First-principles data

formula, case, functional, remark, "log10 of the equilibrium fractional coverage by the intact molecule at 250 °C, ignoring reactions"
amorphous InGaZnO4 with 6.9 OH/nm², "tricarbonyl(trimethylenemethane)ruthenium adsorbed on a full inhibitor layer of butanethiol (bound by BuSH + OH* → C4H9S* + H2O; 5.2 per nm²), less one molecule per cell,, supercell area 1.16 nm², p_gas = 10 Pa", transition-state theory on HSE06-D3(BJ)//r²SCAN+rVV10, not checked against measurements; one patch of a glass that a learned potential made; the slab has a lower form; with estimated vibrations, -9.8